DFT results

As2Se3 (amorphous), one H2O molecule, single-cell bottleneck, center-to-nearest-atom distance 1.99 Å in the pristine glass, closest approach 2.32 Å between H and Se; r2SCAN+rVV10 (remark: not checked against measurements; a learned potential made the glass; one of the path's saddles is unconfirmed, so the barrier may be too low; a lower path may be missing); permeation barrier (highest point on the lowest-barrier path through the glass, relative to the free gas) 0.31 eV; migration barrier from the lowest-energy site to the highest saddle point on the most favorable path through the glass 0.84 eV; zero-point contribution to the permeation barrier 0.06 eV
GeO2 (amorphous), one NH3 molecule; r2SCAN on r2SCAN+rVV10 geometries (remark: not checked against measurements; a learned potential made the glass; in some cells a lower path may be missing, or one of the path's saddles is unconfirmed, so the barrier may be too low); median permeation activation energy EP (5 cells, maximum along the most favorable pathway through the glass, measured from the free gas) 0.34 eV; activation energy for diffusion, from the most stable site to the top of the easiest path through the glass (median of 5 cells) 1.39 eV
Ga2O3 (amorphous), one Kr atom, at one cell's bottleneck, in a ring of 5 Ga and 5 O atoms, centred 1.58 Å from the nearest atom of the undisturbed glass, closest contact Kr to Ga 2.58 Å; PBE0-D3(BJ) on r2SCAN+rVV10 geometries (remark: not checked against measurements; a learned potential made the glass; bonds of the glass change; a lower path may be missing); permeation barrier (highest point on the lowest-barrier path through the glass, relative to the free gas) 4.74 eV; migration barrier from the lowest-energy site to the highest saddle point on the most favorable path through the glass 3.09 eV